Computed values

rock-salt barium selenide [Fm-3m] (structure from r2SCAN with the rVV10 vdW correction) was studied in evGW0, where its calculated Eg (direct) equals 4.01 eV. Experimentally, BaSe (Fm-3m) has a smallest direct gap of 3.66 eV (NaCl structure, 2 K, at X).